Simulation summary

| Crystal | Symmetry | Theory | Resistivity times mean free path along worst axis [×10⁻¹⁶ Ω m²] |
|---|---|---|---|
| Yb3Sn5 | Cmcm | r2SCAN | 35.2 |